crystal, case, functional, remark, result
vacant N site near the interface of Si₃N₄ on both polar faces of GaN, "0.8 Å into the GaN from interface 2, the N face, (000-1), of GaN against Si3N4, total charge +2, reaction: H in the N vacancy → the vacancy + H on a nearby anion", r2SCAN + harmonic transition-state theory, one path at one site in one model; only H's modes are counted; no tunnelling; not checked against measurements, "kinetic isotope effect on the forward rate, hydrogen over deuterium (at 125 °C) 2.0; kinetic isotope effect on the forward rate, hydrogen over deuterium (at 400 °C) 1.6; kinetic isotope effect on the reverse rate, hydrogen over deuterium (at 125 °C) 5.6; kinetic isotope effect on the reverse rate, hydrogen over deuterium (at 400 °C) 2.8"
V_O near the m-HfO₂(001)/a-SiO₂ interface, "0.8 Å into the monoclinic HfO2 from interface 2, total charge +1, reaction: H in the O vacancy → the vacancy + H on a nearby anion", r2SCAN + harmonic transition-state theory, one path at one site in one model; only H's modes are counted; no tunnelling; not checked against measurements, "kinetic isotope effect on the forward rate, hydrogen over deuterium (at 125 °C) 1.9; kinetic isotope effect on the forward rate, hydrogen over deuterium (at 400 °C) 1.6; kinetic isotope effect on the reverse rate, hydrogen over deuterium (at 125 °C) 4.8; kinetic isotope effect on the reverse rate, hydrogen over deuterium (at 400 °C) 2.7"
"near-interface regular oxygen atom, a-SiO₂ on a-InGaZnO₄, model no. 2", "4.2 Å into the amorphous InGaZnO4 from interface 1, total charge +1, reaction: O-H → H on another O, sought towards the channel's middle", r2SCAN + harmonic transition-state theory, "one path at one site in one model; an end point may not be fully relaxed; more than one step, with one saddle converged; only H's modes are counted; no tunnelling; not checked against measurements", "kinetic isotope effect on the forward rate, hydrogen over deuterium (at 125 °C) 3.9; kinetic isotope effect on the forward rate, hydrogen over deuterium (at 400 °C) 2.4; kinetic isotope effect on the reverse rate, hydrogen over deuterium (at 125 °C) 4.0; kinetic isotope effect on the reverse rate, hydrogen over deuterium (at 400 °C) 2.4"
regular Si-Si bond site in the near-interface region of SiO₂ on (001)-oriented Si₀.₇₅Ge₀.₂₅ pseudomorphically strained to Si, "1.6 Å into the Si0.75Ge0.25 from interface 1, total charge +1, reaction: Si-H-Si → Si-Si + H on a nearby anion", r2SCAN + harmonic transition-state theory, one path at one site in one model; only H's modes are counted; no tunnelling; not checked against measurements, "kinetic isotope effect on the forward rate, hydrogen over deuterium (at 125 °C) 2.2; kinetic isotope effect on the forward rate, hydrogen over deuterium (at 400 °C) 1.7"
dangling bond on a Si atom with two Si-Ge bonds and one Si-Si bond near the interface of a HfO₂/SiO₂ gate stack on Si₀.₇₅Ge₀.₂₅(001) pseudomorphically strained to Si, "0.6 Å into the Si0.75Ge0.25 from interface 4, the lower (001) face of Si0.75Ge0.25 against SiO2, total charge +1, reaction: Si-H + H on an anion → bare Si + H2", r2SCAN + harmonic transition-state theory, one path at one site in one model; only H's modes are counted; no tunnelling; the same calculation in HSE06 missed its lab check, "kinetic isotope effect on the forward rate, hydrogen over deuterium (at 125 °C) 4.4; kinetic isotope effect on the forward rate, hydrogen over deuterium (at 400 °C) 2.6; kinetic isotope effect on the reverse rate, hydrogen over deuterium (at 125 °C) 2.0; kinetic isotope effect on the reverse rate, hydrogen over deuterium (at 400 °C) 2.0"
regular O site near the interface between amorphous InGaZn₄O₇ and amorphous HfO₂ on top of it, "0.2 Å into the amorphous HfO2 from interface 1, total charge +1, reaction: O-H → H on another O, sought towards the channel's middle", r2SCAN + harmonic transition-state theory, one path at one site in one model; only H's modes are counted; no tunnelling; not checked against measurements, "kinetic isotope effect on the forward rate, hydrogen over deuterium (at 125 °C) 3.7; kinetic isotope effect on the forward rate, hydrogen over deuterium (at 400 °C) 2.4; kinetic isotope effect on the reverse rate, hydrogen over deuterium (at 125 °C) 3.8; kinetic isotope effect on the reverse rate, hydrogen over deuterium (at 400 °C) 2.4"
"near-interface C dangling bond with three Si back-bonds at SiO₂ on both polar faces of 4H-SiC, in model 4", "0.8 Å into the 4H-SiC from interface 2, the C face, (000-1), of 4H-SiC against SiO2, total charge 0, reaction: C• + H2 → C-H + H", r2SCAN + harmonic transition-state theory, one path at one site in one model; only H's modes are counted; no tunnelling; the same calculation in HSE06 missed its lab check, "kinetic isotope effect on the forward rate, hydrogen over deuterium (at 125 °C) 4.3; kinetic isotope effect on the forward rate, hydrogen over deuterium (at 400 °C) 2.8; kinetic isotope effect on the reverse rate, hydrogen over deuterium (at 125 °C) 2.5; kinetic isotope effect on the reverse rate, hydrogen over deuterium (at 400 °C) 2.0"
V_O defect in the interface region of a-HfO₂ on a-In₂O₃, "2.6 Å into the amorphous In2O3 from interface 2, total charge +1, reaction: H in the O vacancy → the vacancy + H on a nearby anion", r2SCAN + harmonic transition-state theory, one path at one site in one model; may include a change elsewhere in the stack; only H's modes are counted; no tunnelling; not checked against measurements, "kinetic isotope effect on the forward rate, hydrogen over deuterium (at 125 °C) 2.1; kinetic isotope effect on the forward rate, hydrogen over deuterium (at 400 °C) 1.6"
an O vacancy near the interface of amorphous Al2O3 on bixbyite In2O3(001), "0.0 Å into the amorphous Al2O3 from interface 2, total charge +1, reaction: H in the O vacancy → the vacancy + H on a nearby anion", r2SCAN + harmonic transition-state theory, one path at one site in one model; only H's modes are counted; no tunnelling; not checked against measurements, "kinetic isotope effect on the forward rate, hydrogen over deuterium (at 125 °C) 1.4; kinetic isotope effect on the forward rate, hydrogen over deuterium (at 400 °C) 1.4"
Si dangling bond back-bonded to two N and one O near the Si₄O₅N₂/Si(001) interface, "1.9 Å into the amorphous Si4O5N2 from interface 1, total charge 0, reaction: Si• + HCl → Si-Cl + H", r2SCAN + harmonic transition-state theory, "one path at one site in one model; an end point may not be fully relaxed; only H's modes are counted, with one too many at the saddle; no tunnelling; not checked against measurements", "kinetic isotope effect on the forward rate, hydrogen over deuterium (at 125 °C) 2.5; kinetic isotope effect on the forward rate, hydrogen over deuterium (at 400 °C) 1.5; kinetic isotope effect on the reverse rate, hydrogen over deuterium (at 125 °C) 0.9; kinetic isotope effect on the reverse rate, hydrogen over deuterium (at 400 °C) 1.0"
regular Si-O bond near the interface of Al2O3 on Si(001), "0.0 Å into the Si from interface 1, the upper (001) face of Si against Al2O3, total charge 0, reaction: Si-O + H2O → Si-OH + H-O", r2SCAN + harmonic transition-state theory, one path at one site in one model; the bonds that change differ from those named; only H's modes are counted; no tunnelling; not checked against measurements, "kinetic isotope effect on the forward rate, hydrogen over deuterium (at 125 °C) 1.7; kinetic isotope effect on the forward rate, hydrogen over deuterium (at 400 °C) 1.5; kinetic isotope effect on the reverse rate, hydrogen over deuterium (at 125 °C) 1.6; kinetic isotope effect on the reverse rate, hydrogen over deuterium (at 400 °C) 1.5"
Si•(O₂Si) dangling bond near the Si(001)/SiO₂ boundary in interface model 2, "0.9 Å into the amorphous SiO2 from interface 1, total charge 0, reaction: Si-H → bare Si + H in a nearby bond", r2SCAN + harmonic transition-state theory, "one path at one site in one model; more than one step, with one saddle converged; only H's modes are counted, with one too many at the saddle; no tunnelling; the same calculation in HSE06 missed its lab check", "kinetic isotope effect on the forward rate, hydrogen over deuterium (at 125 °C) 1.5; kinetic isotope effect on the forward rate, hydrogen over deuterium (at 400 °C) 1.2; kinetic isotope effect on the reverse rate, hydrogen over deuterium (at 125 °C) 1.5; kinetic isotope effect on the reverse rate, hydrogen over deuterium (at 400 °C) 1.2"
"an As dangling bond (backed by one Al, one Ga and one In) near the interface of Al2O3 on As-terminated In0.5Ga0.5As(001)", "1.1 Å into the In0.5Ga0.5As from interface 1, the upper As-terminated (001) face of In0.5Ga0.5As against Al2O3, total charge 0, reaction: As• + H2 → As-H + H", r2SCAN + harmonic transition-state theory, "one path at one site in one model; the released atom ends up bonded, not free; only H's modes are counted, with one too many at the saddle; no tunnelling; not checked against measurements", "kinetic isotope effect on the forward rate, hydrogen over deuterium (at 125 °C) 3.6; kinetic isotope effect on the forward rate, hydrogen over deuterium (at 400 °C) 2.1; kinetic isotope effect on the reverse rate, hydrogen over deuterium (at 125 °C) 2.7; kinetic isotope effect on the reverse rate, hydrogen over deuterium (at 400 °C) 1.6"
regular O site near the interface between amorphous InGa₃Zn₂O₈ and amorphous HfO₂ on top of it, "2.0 Å into the amorphous HfO2 from interface 1, total charge +1, reaction: O-H → H on another O, sought towards the channel's middle", r2SCAN + harmonic transition-state theory, one path at one site in one model; the reactants have a lower arrangement; only H's modes are counted; no tunnelling; not checked against measurements, "kinetic isotope effect on the forward rate, hydrogen over deuterium (at 125 °C) 3.6; kinetic isotope effect on the forward rate, hydrogen over deuterium (at 400 °C) 2.4"
Si DB with Si_2O backbonding near the interface of HfO₂/SiO₂/Si(001), "0.6 Å into the Si from interface 1, the upper (001) face of Si against SiO2, total charge 0, reaction: Si-H → bare Si + H on a nearby anion", r2SCAN + harmonic transition-state theory, one path at one site in one model; only H's modes are counted; no tunnelling; the same calculation in HSE06 missed its lab check, "kinetic isotope effect on the forward rate, hydrogen over deuterium (at 125 °C) 0.7; kinetic isotope effect on the forward rate, hydrogen over deuterium (at 400 °C) 0.9"
V_O defect in the interface region of a-Al₂O₃ on a-InGaZnO₄, "5.1 Å into the amorphous Al2O3 from interface 2, total charge +2, reaction: H in the O vacancy + H on a nearby anion → the vacancy + H2", r2SCAN + harmonic transition-state theory, one path at one site in one model; only H's modes are counted; no tunnelling; not checked against measurements, "kinetic isotope effect on the forward rate, hydrogen over deuterium (at 125 °C) 3.1; kinetic isotope effect on the forward rate, hydrogen over deuterium (at 400 °C) 2.1"